Task: estimate the r2SCAN result for a Zn atom (bonded to 4 O; 3.47 Å from the defect) at interstitial H (charge -1; as a hydroxyl; nearest metals Zn at 2.4 Å, Zn at 2.6 Å, Zn at 2.7 Å, Zn at 2.7 Å and Zn at 2.9 Å) in amorphous In-Zn-O with In:Zn = 1:1 (remark: not checked against measurements; a learned potential made the glass; it may ionize in a larger cell; metals trap two of the electrons, and in HSE06 such forms are almost never as stable as charge +1; includes a lasting rearrangement of the glass; without the cell's charged background, about 0.2 eV higher per unit of positive charge; with the core hole its sign may differ).
Answer: initial-state Zn 1s binding-energy shift (relative to its element's mean in the defect-free film) 0.00 eV and initial-state Zn 1s binding-energy shift (relative to the same atom without the defect) -0.17 eV

Task: estimate the r²SCAN on r²SCAN+rVV10 geometries result for a surface Zn atom (bonded to 4 O; 1.3 Å below the adsorbate-free surface's top heavy atom; one of 2 alike) beside intact adsorbed acetic acid on hydroxylated wurtzite ZnO(0001) surface with 5.6 OH per nm² in bridge sites (surface coverage 0.92 nm⁻²) (remark: the slab has an unscreened polarization field; at best metastable, as a reacted form is lower; a bond of the surface opens).
Answer: Bader charge of Zn (ground state) 1.29 e, Bader charge of Zn (with the core hole, counting its charge) 1.87 e and range of the initial-state Zn 2p3/2 shifts over the like atoms (highest less lowest) 0.16 eV

Task: estimate the B2GP-PLYP-D3(BJ)//ωB97X-D3(BJ) result for the gas-phase dissociation Cu(hfac)(vtms) → Cu(hfac) + SiMe3(vinyl) (hfac: hexafluoroacetylacetonato, vtms: vinyltrimethylsilane) (remark: not checked against measurements).
Answer: bond dissociation energy at 0 K 1.98 eV

Task: estimate the r2SCAN result for a Cl substitutional on Si (ClSi) in FeSi-type RuSi.
Answer: Bader charge of the Cl atom (defect charge +1) -0.46 e and Bader charge of the Cl atom (defect charge 0) -0.47 e